First-principles data

Ca substituting for Sr in SrBi2O4 in C2/m (1 in 4) was studied in r2SCAN+D3(BJ)-ATM, where its substitution energy equals 0.1 eV. Within r²SCAN, neutral antisite Co on the Ir sublattice (CoIr) in IrCo₃Ni₄ in C2/m, #12 (32-atom cell) is found to have a density of states within about 0.4 eV of the Fermi level of 1.002 states/eV per atom, a spin polarisation near the Fermi level of -65.95 %, a net spin moment of the cell of 38.18 μB and a largest spin moment on one atom of 2.005 μB. Within vdW-DF-cx, a neutral Au vacancy in Ta4AuSiC2 in P-6m2 (32-atom cell, from the pure elements) (remark: doubtful: it includes the strain energy of another functional's geometry) is found to have a defect formation energy of 2.7 eV. The neutral In vacancy (VIn) (site 2 of 2) in Sc₄In₂AlN₇ in Cm, #8 (42-atom cell, from the pure elements) was studied in optPBE-vdW (remark: doubtful: it includes the strain energy of another functional's geometry), where its defect formation energy equals 4.1 eV. Within vdW-DF3-opt1, A15 Nb₃Si in Pm-3n, #223 is found to have a density of states within about 0.4 eV of the Fermi level of 1.097 states/eV per atom. Within HSE, a Zn-for-Fe substitution (ZnFe) (site 2 of 3) in Fe₃Co in C2/m, #12 (1 in 24) is found to have a density of states within about 0.4 eV of the Fermi level of 0.302 states/eV per atom, a spin polarisation near the Fermi level of -33.59 %, a net spin moment of the cell of 77.51 μB and a largest spin moment on one atom of 3.048 μB. Within r²SCAN, V₂MoPd in P4/mmm, #123 is found to have an energy of formation of -0.1 eV per atom. Within r²SCAN, Cu₈Sn₃ in C2/m, #12 is found to have a density of 9.056 g/cm³, a mean distance to the nearest neighbour of 2.664 Å, a lattice constant a of 8.550 Å, a lattice constant b of 3.789 Å, a lattice constant c of 10.05 Å and a β of the conventional cell of 103.2 °. Within GGA-PBEsol, a Ni-for-Zn substitution (NiZn) in Ir₃ZnGa₂ in P4/mmm, #123 (1 in 4) is found to have a density of states within about 0.4 eV of the Fermi level of 0.336 states/eV per atom, a spin polarisation near the Fermi level of -10.68 %, a net spin moment of the cell of 0.864 μB and a largest spin moment on one atom of 0.514 μB. The neutral N vacancy (VN) (site 3 of 3) in SrLa₂P₂N₆ in P-1, #2 (33-atom cell) was studied in r²SCAN, where its mean outward shift of the defect site's first shell of neighbours equals -0.371 Å and its largest shift of a host atom equals 0.765 Å. The (100) surface plane of PtSnS in Pca2₁, #29 (6.1 Å film) was studied in HSE12, where its electron affinity equals 4.4 eV. Ge substituting for Sn in antiperovskite Sr3SnO in Pm-3m (1 in 7) was studied in HSE (remark: doubtful: it includes the strain energy of another functional's geometry), where its substitution energy equals 0.6 eV. NiCuF₆ in R-3, #148 was studied in r2SCAN+rVV10 (remark: doubtful), where its net moment equals 0.1 μB per atom. A Pb-for-Ir substitution (PbIr) in A15 Mo₃Ir (12.5% Pb) was studied in HSEsol, where its density of states within about 0.4 eV of the Fermi level equals 0.803 states/eV per atom. BaZnSn₂ in Cmcm, #63 was studied in HSE, where its calculated band gap equals 0.0 eV. Within HSE, a thin (010)-oriented layer of Y₇Pd₂S₂ (about 15 Å thick (on the ordered crystal's own axes), with Bi for the outermost Y) is found to have a density of states within about 0.2 eV of the Fermi level of 0.692 states/eV per atom. Within WC, CaHfN₂ in R-3m, #166 (remark: doubtful: it includes the strain energy of another functional's geometry) is found to have an energy of formation of -2.0 eV per atom. A neutral In vacancy in InGa3Sb4 in Pm (32-atom cell) was studied in GGA-PBEsol, where its calculated gap between filled and empty levels equals 0.000 eV. Within PET-MAD-S 1.6 (machine-learned potential), a Ga-for-W substitution (GaW) in alpha-tungstia in P4/nmm, #129 (1 in 8) is found to have a substitution energy of 8.8 eV. Within HSE, Mg2RhNiSb2 in Ibam is found to have a calculated band gap of 0.0 eV. Within GGA-PBEsol, the (11-20) surface plane of ZrNb₃C₃ in R3m, #160 (4.7 Å film) is found to have a calculated band gap of 0.0 eV. Within HISS, Al₂S₃ (dialuminum trisulfide) in R-3, #148 is found to have a calculated widest gap near the Fermi level of 3.720 eV and a calculated gap between filled and empty levels of 3.720 eV. As measured, Al2S3 (wurtzite) has a band gap of 4.1 eV (298 K). TaVO5 in P4/n was studied in RS-DDH, where its median energy of the optical transitions equals 7.409 eV. Within HSE, a (100) film of YCo2BGe (about 7 Å thick (on the ordered crystal's own axes), with Ni for the outermost Co) is found to have a work function of 3.6 eV.